Calculated properties

N-adsorbed Rh(111) (θ = 1.3 N/nm², initially adsorbate-free surface), surface unit cell of 0.75 nm² | r²SCAN+rVV10 (remark: its electronic state is in doubt; r2SCAN+rVV10's magnetism here may be an artefact) | mean Bader charge (added N bonded to 3 Rh, in an hcp hollow): -0.72 e | mean N-Rh bond length (added N bonded to 3 Rh, in an hcp hollow): 1.886 Å
clean iridium (111) surface, ordered monolayer of the thiol C12H10S (R-SH → RS* + ½ H2, R = biphenyl-4-yl), 2-molecule cell, 4.49 molecules/nm² | rev-vdW-DF2 | mean count of surface attachment bonds: 3 per molecule | mean bond length between adsorbate S and surface Ir: 2.50 Å
hydroxylated α-cristobalite SiO2(101) (single silanols, 4.9 OH/nm²), band of the Si-O stretch of OH bonded to Si (mixed with the motion of the slab's own bonds; bend of OH bonded to Si; 5 modes per cell) at the reacting site before the step Hf-O-H* + TiCl4 → Hf-O-TiCl3* + HCl (earlier: HfCl4 binds at O-H and loses Cl as HCl, then H2O replaces the grafted group's Cl with OH, releasing HCl (three times)), 1.6 nm² supercell | rev-vdW-DF2 (remark: such values missed their lab check in r2SCAN+rVV10) | intensity-weighted band centre (harmonic): 916 1/cm
Si-I, complex of substitutional Ga and substitutional Au, charge -2, atom: Au with 3 Si at 2.36 Å and 1 Ga at 2.61 Å, part of the defect | PBEsol ΔSCF on r²SCAN geometries (remark: such values missed their lab check, which had only other elements; the reference defect: the ground state's spin is unsure; one k-point can split like atoms by about 0.3 eV; the frozen core may make Au's shifts too large; less sure, as charge may have moved towards the hole) | ΔEB(Au 4f) relative to Au_Si (q = -1): -0.58 eV
gaseous MoSCl2, name: dichlorosulfidomolybdenum | binary-encounter-Bethe (BEB) theory on G0W0 levels//ωB97X-D3(BJ) (remark: not checked against measurements) | total ionisation cross section σ_ion for 70 eV electrons: 15.6 Å² | total ionisation cross section σ_ion for 100 eV electrons: 14.9 Å² | total ionisation cross section σ_ion for 200 eV electrons: 11.5 Å² | total ionisation cross section σ_ion for 500 eV electrons: 6.57 Å² | total ionisation cross section σ_ion for 1000 eV electrons: 3.94 Å²
bare, unpassivated (-111) surface of the monoclinic polymorph of ZrO2, surface Zr atom (bonded to 6 O, and to F of the adsorbate; 0.8 Å below the adsorbate-free surface's top heavy atom; one of 2 alike) beside reacted CF2 (split into CF (on O and Zr) and F (on Zr)), adsorbed at an areal density of 0.75/nm² | PBEsol ΔSCF on r²SCAN+rVV10 geometries (remark: its lab check passed, but had no case like this; its calibration, in a metal, may not carry over; other products may be lower; less sure for a transition metal in a compound) | BE(Zr 3d5/2) relative to E_vac of the surface prior to adsorption (single-line experimental calibration): 186.44 eV
gas-phase cleavage of Cr(C2H4)(CO)5⁺ into Cr(C2H4)(CO)4 and CO with charge retention on CO | ωB97M-V//ωB97X-D3(BJ) (remark: not checked against measurements; far from the other functionals; the double hybrid and the other functionals disagree) | energy change on dissociation at 0 K: 8.34 eV
clean Ge(001)-(2×1) apart from the reaction site, reaction AsH* → As* + H* (decomposition of an adsorbed fragment; the group's H moves to a surface Ge atom that is three or more bonds from its site) bridging neighbouring atoms of two dimers in one row (Ge and Ge), surface cell area 2.56 nm² | RPBE//r²SCAN+rVV10 (remark: not checked against measurements; other bonds change too; the surface rearranged as it relaxed) | energy change of the reaction: -0.18 eV
Si at the coherent Cu(111)/bilayer h-BN interface, one solute per 0.66 nm² of interface, lattice-matched at 1:1 surface cells with a 0° twist, mismatch strain of 0.7% and 0.7% taken up by BN | r²SCAN+rVV10 (remark: not checked against measurements; an idealized interface, with no sites tried inside the BN) | free-surface segregation energy in copper, solute on the Cu fracture surface, referenced to a bulk substitutional site (negative if bound): -0.47 eV
wurtzite GaN (space group P63mc, #186), complex of a substitutional P impurity at the N site and a substitutional B impurity at the Ga site, charge +1, spin 1/2, about Cs symmetry, nucleus: Ga with 4 N at 1.95 to 2.09 Å, 3.1 Å from the atom with the most spin | DD-PBE0 on HSE06 geometries (remark: this charge is never the stable one) | ⁶⁹Ga quadrupole coupling constant: 20.1 MHz | ∫(ρ↑ − ρ↓) dV over the atom's Voronoi cell: 0.000 electrons
interstitial H near the interface of pseudomorphic Ge on Si(001), interface 1, 6.8 Å deep in Si, 2 bonded Si neighbours when charged +1, 1 when charged -1 | hybrid DFT (HSE06) (remark: one site in one model; one charge is only metastable; this method missed its lab check) | +1/-1 trap level above the silicon valence band edge: 0.77 eV | trap depth below the Si conduction band, +1/-1 transition: 0.35 eV | 0/-1 trap level above the germanium valence band edge: -0.35 eV | trap depth below the Ge conduction band, 0/-1 transition: 0.79 eV | 0/-1 trap level above the silicon valence band edge: 0.61 eV | trap depth below the Si conduction band, 0/-1 transition: 0.51 eV
single Ir atom adsorbed on the Al(111) surface at a biaxial tensile strain of 3% | r²SCAN+rVV10 (remark: the adatom is metastable, as it's lower once it enters or rearranges the surface; it's partly embedded in the top layer) | energy change upon incorporation by exchange with a surface atom: -1.605 eV
cubic Y2O3 (space group Ia-3, #206), complex of interstitial H and a substitutional Ca impurity at the Y site, charge -1, spin 1/2, on the Y site with 6 O at a mean 2.28 Å, about C1 symmetry, nucleus: Ca with 6 O at 2.36 to 2.38 Å, part of the defect, 4.15 Å from the atom with the most spin | DD-PBE0 on HSE06 geometries (remark: this charge is never the stable one) | ⁴³Ca nuclear quadrupole coupling constant: -3.76 MHz | ∫(ρ↑ − ρ↓) dV over the atom's Voronoi cell: 0.003 electrons
interstitial Rh in amorphous BN with sp²-hybridized bonding, most stable site in each amorphous cell, cell-averaged | PBEsol on r²SCAN geometries (remark: not checked against measurements; the glass is a bond-switching model; the guest binds to a flaw of the glass in some cells; inside a band) | (1+/2+) double donor level above the valence band: -0.68 eV
polar orthorhombic (Pca21) HfO2 with Al on 9.38% of the cation sites and V on 9.38% of the cation sites, stress-free, one quasi-random Hf26Al3V3O64 cell | r²SCAN+rVV10 | volume/cation: 32.66 Å^3 | d_polar, anion average, referenced to fluorite sites: 0.188 Å
monoclinic HfO2 (space group P21/c), Ba on Hf's site next to a vacancy of O, charge +1, spin 1/2, on the O site with 3 Hf at a mean 2.08 Å, about C1 symmetry, nucleus: Hf with 7 O at 2.06 to 2.25 Å, 3.39 Å from the atom with the most spin | r²SCAN on HSE06 geometries (remark: this charge is never the stable one) | ∫(ρ↑ − ρ↓) dV over the atom's Voronoi cell: -0.003 electrons
protonolysis reaction GeH2Cl2(g) + H2(g) → GeH3Cl(g) + HCl(g) | transition-state theory with Eckart tunneling on CCSD(T)//ωB97X-D3(BJ) (remark: the same calculation in ωB97M-V missed its lab check on rates; its basis overbinds saddles with such heavy atoms, so the barrier is probably too low) | log₁₀ of the second-order rate constant (cm³ molecule⁻¹ s⁻¹) in the infinite-pressure limit at 100 °C: -41.8 | log₁₀ of the second-order rate constant (cm³ molecule⁻¹ s⁻¹) in the infinite-pressure limit at 200 °C: -35.5 | log₁₀ of the second-order rate constant (cm³ molecule⁻¹ s⁻¹) in the infinite-pressure limit at 300 °C: -31.3 | log₁₀ of the second-order rate constant (cm³ molecule⁻¹ s⁻¹) in the infinite-pressure limit at 400 °C: -28.4
Pca2₁ Hf0.75Zr0.25O2 with 6.25% Ti on the cation sites, zero external stress, single Hf23Zr7Ti2O64 SQS cell, concerted ferroelectric switching by O migration across the cation layers via Pbcm | r²SCAN+rVV10 | average volume per cation in the transition-state structure: 32.22 Å^3 | computed band gap (at the transition state): 3.54 eV
tetragonal (P42/nmc) ZrO2 with Zn on 6.25% of the cation sites and W on 6.25% of the cation sites, stress-free, one quasi-random Zr28Zn2W2O64 cell | DFT (r2SCAN) (remark: the same calculation in r2SCAN+rVV10 missed its lab check) | relative energy (polar Pca2_1 phase = 0): 4.5 meV per formula unit
amorphous InGaZnO_x (In/Ga/Zn molar ratio 1/2/1), O atom (bonded to 1 In and 2 Ga; to 2 Ga without the defect; 2.86 Å from the defect) at an O vacancy holding one H (charge +1; as H on metal; the missing O was bonded to 1 In and 2 Zn; nearest metals Zn at 1.9 Å, In at 1.9 Å, Zn at 1.9 Å, Ga at 3.5 Å and Ga at 3.7 Å) | DFT (r2SCAN) (remark: not checked against measurements; a learned potential made the glass; includes a lasting rearrangement of the glass; without the cell's charged background, about 0.2 eV higher per unit of positive charge; with the core hole its sign may differ) | initial-state chemical shift of the O 1s binding energy from its mean in the defect-free film: 0.30 eV | O 1s BE shift (initial state only, same atom, defective minus pristine): 0.08 eV
AlN(0001) slab at 75 % F coverage, counted per top-layer Al, etch step *AlF2 + *N + HF(g) + HF(g) → *AlF2-F + *N-H + HF(g), where F is shared with Al (HF splitting its H-F bond over AlF2 and N, with a second HF as the proton's relay), 1.00 nm² supercell | r²SCAN+rVV10 (remark: one edge is a state of the slab's back; the polar slab has an unscreened field) | slab HOMO energy vs. vacuum before the reaction step: -8.38 eV | LUMO level of the slab before the etch step (E_vac = 0): -4.91 eV
CH3CH2CH2CH3/RuAl(110) with mixed Al/Ru termination | rev-vdW-DF2 (remark: this method missed its lab check) | adsorbate binding energy (negative = attractive): -0.65 eV | formation energy (reference species: CH4(g), H2(g)): 1.31 eV
aqueous cleavage of the Ge-Ge bond of GeH-Ge at a corner of a ten-atom cage cut from germanium and capped with H, as on a (111) face (a cluster model of germanium) by water, extra explicit H2O: 3, medium: pure water, mechanism: direct with no adduct | ωB97M-V/SMD//B3LYP-D4 (remark: this method missed its lab check) | free energy of the pre-reaction complex with respect to the isolated reactants at 25 °C: 14.5 kJ mol⁻¹ | Gibbs free energy change from the separated reactants to the bond-cleaved intermediate bearing a new group on the central atom at 25 °C: 153.4 kJ mol⁻¹ | G(TS2) − G(separated reactants) for H transfer at 25 °C: 156.5 kJ mol⁻¹ | free energy of the product complex with respect to the isolated reactants at 25 °C: 49.1 kJ mol⁻¹
V_As–N complex near the interface of Al2O3 with As-terminated GaAs(001), 0.7 Å deep in GaAs, interface 1, top As-terminated GaAs(001)/Al2O3 interface | hybrid DFT (HSE06) (remark: one site in one model) | total spin magnetic moment (q = +1): 1 μB | nearest-neighbour distance of the N atom (N–Al), q = +1: 1.840 Å | IAO partial charge on N (charge state +1): -1.02 e | maximum on-site spin moment from Hirshfeld partitioning, on As, charge state +1: 0.68 μB
interfacial diffusion of Fe at the Cu(111)/β-Si3N4(0001) coincidence interface, commensurate 9:1 interface supercell, rotated 0°, Si3N4 strained -0.3%/-0.3% | DFT (PBEsol) (remark: the same calculation in r2SCAN missed its lab check; an idealized interface) | Ea along [-101], with any defect formation energy included: 2.15 eV | Ea along [1-21], with any defect formation energy included: 2.15 eV
hydroxylated rutile SnO2(110) at terminal and bridging OH coverages of 4.7 and 4.7 per nm², reaction O-H* + WF6 → O-WF5* + HF (first ligand exchange), surface cell area 1.29 nm² | r²SCAN+rVV10 (remark: sensitive to the slab's thickness) | d(W-O) of the new bond, product: 1.78 Å
orthorhombic IrSi (space group Pnma, #62), substitutional Pt impurity at the Si site | DFT (r2SCAN) (remark: not checked against measurements) | defect formation energy of dissolved Pt, chemical potentials fixed by bulk Pt and bulk Si: 3.00 eV
4H-SiC (space group P63mc), B on Si's site next to Cl on C's site, 4H polytype, charge +2, on the Si site with 4 C at 1.88 to 1.89 Å and the C site with 4 Si at 1.88 to 1.90 Å, atom: C with 1 B at 1.64 Å and 3 Si at 1.90 to 1.93 Å, 1.6 Å from the defect | r²SCAN ΔSCF (remark: such values missed their lab check) | carbon 1s core-electron binding energy minus its value at the same site in the defect-free lattice: 0.85 eV | C 1s core-level binding energy shift relative to the average over C sites in the perfect crystal: 0.82 eV | initial-state C 1s binding-energy shift with respect to the corresponding site in the pristine crystal: 0.87 eV | screening contribution to the C 1s binding-energy shift with respect to the corresponding site in the pristine crystal: -0.02 eV
orthorhombic PdSi (space group Pnma, #62), freestanding nanowire (growth direction [001], diameter 0.61 nm), 12 atoms per unit cell, composition Pd6Si6, T = 300 K, transport along the wire axis | PBEsol on rescaled r²SCAN geometries (remark: not checked against measurements) | conductance in the ballistic limit: 1.63 G₀ | specific ballistic conductance Gb/A: 0.442 ×10¹⁵ S/m² | conductance per unit cross section relative to bulk in the ballistic limit: 0.955 | CRTA conductivity divided by the bulk value at identical τ: 0.300
SiMe4 adsorbed on bare TiN(111), ending in Ti, coverage 1.08 per nm², intact | rev-vdW-DF2 (remark: at best metastable, as a reacted form is lower in r2SCAN+rVV10) | shortest C_ads–Ti_surf bond distance: 2.50 Å
reaction acac* → CH3CCHC(CH3)O* + O* on Al/Cu-terminated η2-CuAl(001) (axes b < c < a), acac: acetylacetonate | optB88-vdW//rev-vdW-DF2 (remark: not checked against measurements) | reaction energy relative to isolated adsorbed species, without coadsorbate interactions: -0.67 eV
dissociation of adsorbed SiHI2 into adsorbed SiHI and I on the Si/Ti-terminated Ti5Si3(0001) surface | harmonic transition-state theory on rev-vdW-DF2 (remark: this method missed its lab check on barriers; the program warned about an electronic state; further bonds break past the saddle) | log10 of the forward rate coefficient in s⁻¹ at 200 °C: 4.5 | log10 of the forward rate coefficient in s⁻¹ at 300 °C: 6.0 | log10 of the forward rate coefficient in s⁻¹ at 400 °C: 7.0 | log₁₀(k_−1/s⁻¹), reverse step, per site with θ = 1 for each reacting adsorbate, T = 300 °C: -5.4